Simulation summary

ωB97M-V//PBE0-D3(BJ) predicts that the gas-phase reaction Ge(nPr)Cl3 → GeHCl3 + propene (remark: not checked against measurements) has a molar enthalpy of reaction, Δ_rH_m, at 298 K of 131.8 kJ mol⁻¹, a ΔG_r at 298 K and 1 bar of 83 kJ mol⁻¹, a ΔG_r at 500 K and 1 bar of 47 kJ mol⁻¹ and a ΔG_r at 700 K and 1 bar of 11 kJ mol⁻¹.

PBE0-D3(BJ) predicts that the gas-phase reaction AlMe2(StBu) → AlMe2(SH) + Me2C=CH2 (remark: not checked against measurements) has a molar enthalpy of reaction, Δ_rH_m, at 298 K of 71.2 kJ mol⁻¹ and a reaction entropy ΔS_r (298 K, 1 bar) of 185 J/(mol K).

optB88-vdW//PBE0-D3(BJ) gives the gas-phase reaction BHF2 → BF2 + H (remark: not checked against measurements) a 298 K enthalpy of reaction of 442.2 kJ mol⁻¹.

ωB97M-V//PBE0-D3(BJ) gives the gas-phase reaction Al(CH3O)Cl2 → AlCl2 + CH3O (remark: not checked against measurements) a 298 K enthalpy of reaction of 469.3 kJ mol⁻¹.

ωB97M-V//ωB97X-D3(BJ) gives the gas-phase ligand exchange Ir(acac)(CO)2 + SiH(CH3)3 → IrH(CO)2 + Si(CH3)3(OC(CH3)(CHC(CH3)(O))) (acac: acetylacetonate) (remark: not checked against measurements) a H(products) − H(reactants) at 298 K of 130.0 kJ mol⁻¹, a reaction Gibbs energy Δ_rG at 100 °C and 1 bar of 112.5 kJ mol⁻¹, a reaction Gibbs energy Δ_rG at 200 °C and 1 bar of 108.2 kJ mol⁻¹, a reaction Gibbs energy Δ_rG at 300 °C and 1 bar of 103.9 kJ mol⁻¹ and a reaction Gibbs energy Δ_rG at 400 °C and 1 bar of 99.6 kJ mol⁻¹.

CCSD(T)//ωB97X-D3(BJ) predicts that the gas-phase ligand exchange Zn(CH3)2 + AlH3 → ZnH(CH3) + AlH2(CH3) (remark: not checked against measurements) has a H(products) − H(reactants) at 298 K of -8.8 kJ mol⁻¹.

ωB97M-V//PBE0-D3(BJ) gives the gas-phase reaction InH2(NEt2) → InH + HNEt2 (remark: not checked against measurements) a molar enthalpy of reaction, Δ_rH_m, at 298 K of 20.1 kJ mol⁻¹, a ΔG_r at 298 K and 1 bar of -21 kJ mol⁻¹, a ΔG_r at 500 K and 1 bar of -49 kJ mol⁻¹ and a ΔG_r at 700 K and 1 bar of -76 kJ mol⁻¹.

ωB97M(2)//PBE0-D3(BJ) gives the gas-phase reaction Zr(NMe2)(OMe)3 → ZrH(OMe)3 + MeN=CH2 (remark: not checked against measurements) a molar enthalpy of reaction, Δ_rH_m, at 298 K of 186.3 kJ mol⁻¹.

ωB97M(2)//PBE0-D3(BJ) gives the gas-phase reaction Al(CH3)2Cl → Al(CH3)Cl + CH3 (remark: not checked against measurements) a 298 K enthalpy of reaction of 351.8 kJ mol⁻¹.

r2SCAN+rVV10//PBE0-D3(BJ) gives the gas-phase reaction NbF4 → NbF3 + F (remark: not checked against measurements; a ground state's spin is unsure) a 298 K enthalpy of reaction of 570.7 kJ mol⁻¹.

r2SCAN+rVV10//PBE0-D3(BJ) gives the gas-phase reaction CH4 → CH3 + H a 298 K enthalpy of reaction of 419.1 kJ mol⁻¹.

ωB97M-V//ωB97X-D3(BJ) gives the gas-phase reaction Hf(N(CH3)2)3Cp + HOSiH2OSiH2OH → Hf(OSiH2OSiH2OH)(N(CH3)2)2Cp + HN(CH3)2 (second reactant: a molecular model of a pair of neighbouring silanols; surface modeled: silica) (remark: not checked against measurements) a H(products) − H(reactants) at 298 K of -126.8 kJ mol⁻¹, a reaction Gibbs energy Δ_rG at 100 °C and 1 bar of -110.1 kJ mol⁻¹, a reaction Gibbs energy Δ_rG at 200 °C and 1 bar of -105.7 kJ mol⁻¹, a reaction Gibbs energy Δ_rG at 300 °C and 1 bar of -101.1 kJ mol⁻¹ and a reaction Gibbs energy Δ_rG at 400 °C and 1 bar of -96.4 kJ mol⁻¹.

ωB97M(2)//PBE0-D3(BJ) gives the gas-phase reaction ZrEt4 + HF → ZrEt3F + C2H6 (remark: not checked against measurements) a molar enthalpy of reaction, Δ_rH_m, at 298 K of -251.9 kJ mol⁻¹.

ωB97M(2)//PBE0-D3(BJ) predicts that the gas-phase reaction Al(iPr-amd)Cl2 → Al(iPr-amd)Cl + Cl (iPr-amd: N,N'-diisopropylacetamidinate) (remark: not checked against measurements) has a 298 K enthalpy of reaction of 522.3 kJ mol⁻¹.

optB88-vdW//PBE0-D3(BJ) predicts that the gas-phase reaction Hacac → CH3C(O)CHCCH2 + H2O (Hacac: acetylacetone (enol)) (remark: not checked against measurements) has a 298 K enthalpy of reaction of 171.6 kJ mol⁻¹.

CCSD(T)//PBE0-D3(BJ) gives the gas-phase reaction SiI3OCH(CH2N(CH3)2)(CH3) → SiIOCH(CH2N(CH3)2)(CH3) + I2 (remark: not checked against measurements) a 298 K enthalpy of reaction of 216.3 kJ mol⁻¹.

ωB97M-V//ωB97X-D3(BJ) gives Al(CH3)2Cl + CH3OH → Al(CH3O)(CH3)2 + HCl (gas-phase protonolysis) a H(products) − H(reactants) at 298 K of 28.1 kJ mol⁻¹, a reaction Gibbs energy Δ_rG at 100 °C and 1 bar of 34.2 kJ mol⁻¹, a reaction Gibbs energy Δ_rG at 200 °C and 1 bar of 36.0 kJ mol⁻¹, a reaction Gibbs energy Δ_rG at 300 °C and 1 bar of 37.8 kJ mol⁻¹ and a reaction Gibbs energy Δ_rG at 400 °C and 1 bar of 39.5 kJ mol⁻¹.

ωB97M-V//ωB97X-D3(BJ) gives PtF6 + AlCl3 → PtClF5 + AlCl2F (gas-phase ligand exchange) (remark: not checked against measurements; strong spin-orbit coupling is left out) a H(products) − H(reactants) at 298 K of -102.9 kJ mol⁻¹, a reaction Gibbs energy Δ_rG at 100 °C and 1 bar of -112.5 kJ mol⁻¹, a reaction Gibbs energy Δ_rG at 200 °C and 1 bar of -115.2 kJ mol⁻¹, a reaction Gibbs energy Δ_rG at 300 °C and 1 bar of -117.8 kJ mol⁻¹ and a reaction Gibbs energy Δ_rG at 400 °C and 1 bar of -120.5 kJ mol⁻¹.

PBE0-D3(BJ) gives the gas-phase reaction AlCl2(NiPr2) → AlCl2(NHiPr) + propene (remark: not checked against measurements) a molar enthalpy of reaction, Δ_rH_m, at 298 K of 69.9 kJ mol⁻¹ and a reaction entropy ΔS_r (298 K, 1 bar) of 193 J/(mol K).

ωB97M-V//ωB97X-D3(BJ) gives the gas-phase reaction of IrCl(CO)2 with H2 giving the oxidative-addition product IrH2Cl(CO)2 (remark: this method missed its lab check on transition metals' reaction enthalpies) a H(products) − H(reactants) at 298 K of -83.8 kJ mol⁻¹, a reaction Gibbs energy Δ_rG at 100 °C and 1 bar of -36.6 kJ mol⁻¹, a reaction Gibbs energy Δ_rG at 200 °C and 1 bar of -23.6 kJ mol⁻¹, a reaction Gibbs energy Δ_rG at 300 °C and 1 bar of -10.4 kJ mol⁻¹ and a reaction Gibbs energy Δ_rG at 400 °C and 1 bar of 2.7 kJ mol⁻¹.

ωB97M(2)//PBE0-D3(BJ) gives the gas-phase reaction ZrEt4 → ZrHEt3 + C2H4 (remark: not checked against measurements) a molar enthalpy of reaction, Δ_rH_m, at 298 K of 115.9 kJ mol⁻¹.

RPBE//PBE0-D3(BJ) gives the gas-phase reaction vtms → CH3CHCH2 + Si(CH3)2 (vtms: vinyltrimethylsilane, SiC5H12) (remark: not checked against measurements) a 298 K enthalpy of reaction of 222.6 kJ mol⁻¹.

r2SCAN-D4//ωB97X-D3(BJ) gives the gas-phase protolysis Ir(MeCp)(chd) + HCl → Ir(chd)Cl + MeCpH (MeCpH: 1-methylcyclopentadiene, chd: 1,3-cyclohexadiene) (remark: the same calculation in ωB97M-V missed its lab check on transition metals' reaction enthalpies) a H(products) − H(reactants) at 298 K of 87.2 kJ mol⁻¹.

ωB97M(2)//PBE0-D3(BJ) predicts that the gas-phase reaction AlH2(dmap) → AlH2(CH3N(CH2)CH3) + CH3CHO (dmap: 1-dimethylamino-2-propoxide) (remark: not checked against measurements) has a 298 K enthalpy of reaction of 251.9 kJ mol⁻¹.